Computed values

Mo3Ru4Al [Cmmm, #65], on the lattice of Ta3Ru4Al by SOGGA → near-Fermi-level density of states (DOS, window half-width ≈ 0.2 eV) 1.008 states/eV per atom
LaRh2Si2N [I4/mmm, #139] by DFT-HSE06 → near-Fermi-level density of states (DOS, window half-width ≈ 0.2 eV) 0.254 states/eV per atom, shear modulus (VRH average) 84.25 GPa, isotropic Young's modulus in the Voigt–Reuss–Hill (VRH) scheme 219.1 GPa, elastic modulus C11 257.9 GPa, elastic modulus C12 144.3 GPa, elastic modulus C13 122.0 GPa
Ta3InC [Cmcm, #63] by HSE03 → near-Fermi-level density of states (DOS, window half-width ≈ 0.2 eV) 0.304 states/eV per atom
LaOs2Al2B [P4/mmm, #123] by HISS → near-Fermi-level density of states (DOS, window half-width ≈ 0.2 eV) 0.264 states/eV per atom
TaNiAl [Imma] by DFT-HSE06 → near-Fermi-level density of states (DOS, window half-width ≈ 0.2 eV) 0.589 states/eV per atom
PtAg3 [Pm-3m, #221], +2% uniaxial strain along [001] by DFT-HSE06 → near-Fermi-level density of states (DOS, window half-width ≈ 0.2 eV) 0.250 states/eV per atom, ⟨v_F⟩ 11.13 10⁵ m/s, E(ε) − E(0) 1.078 meV atom⁻¹, uniaxial stress σ (positive in tension) 1.315 GPa
Co2N [Pnnm], +5.4% shear strain between [001] and [100] by DFT-HSE06 → near-Fermi-level density of states (DOS, window half-width ≈ 0.2 eV) 0.415 states/eV per atom, E(ε) − E(0) 10.37 meV atom⁻¹, shearing stress 6.999 GPa
B4NP2Sb [P3m1, #156] by DFT-HSE06 → near-Fermi-level density of states (DOS, window half-width ≈ 0.2 eV) 0.051 states/eV per atom, elastic modulus C11 -161.0 GPa, elastic modulus C12 579.5 GPa, elastic modulus C13 44.82 GPa, elastic modulus C33 478.9 GPa, elastic modulus C44 41.31 GPa
ZrTiCu [P4/nmm] by r2SCAN-L → near-Fermi-level density of states (DOS, window half-width ≈ 0.2 eV) 0.684 states/eV per atom
W2NiPt [Pmmm], on the lattice of W2RuPt by optB88-vdW → near-Fermi-level density of states (DOS, window half-width ≈ 0.2 eV) 0.927 states/eV per atom, ⟨v_F⟩ 3.021 10⁵ m/s
WAl [Cmcm, #63] by DFT-r2SCAN → near-Fermi-level density of states (DOS, window half-width ≈ 0.2 eV) 0.555 states/eV per atom, ⟨v_F⟩ 4.136 10⁵ m/s
CoAl2 [Fm-3m, #225] by optB88-vdW → near-Fermi-level density of states (DOS, window half-width ≈ 0.2 eV) 0.634 states/eV per atom, ⟨v_F⟩ 5.639 10⁵ m/s, shear modulus (VRH average) 50.06 GPa, isotropic Young's modulus in the Voigt–Reuss–Hill (VRH) scheme 131.4 GPa, elastic modulus C11 189.3 GPa, elastic modulus C12 80.39 GPa
Nb2CrMn [Fm-3m], +1% uniaxial strain along [001] by DFT (LDA) → near-Fermi-level density of states (DOS, window half-width ≈ 0.2 eV) 0.794 states/eV per atom, ⟨v_F⟩ 4.038 10⁵ m/s, E(ε) − E(0) 1.517 meV atom⁻¹, uniaxial stress σ (positive in tension) 3.659 GPa
Cu3GeN [Pm-3m, #221] by DFT-r2SCAN → near-Fermi-level density of states (DOS, window half-width ≈ 0.2 eV) 0.441 states/eV per atom
Sr2PdCu [R3m] by DFT-PBEsol → near-Fermi-level density of states (DOS, window half-width ≈ 0.2 eV) 0.650 states/eV per atom, ⟨v_F⟩ 4.608 10⁵ m/s, shear modulus (VRH average) 10.84 GPa, isotropic Young's modulus in the Voigt–Reuss–Hill (VRH) scheme 28.55 GPa, elastic modulus C11 64.23 GPa, elastic modulus C12 31.15 GPa
V5Al [Cmmm, #65] by HISS → near-Fermi-level density of states (DOS, window half-width ≈ 0.2 eV) 0.506 states/eV per atom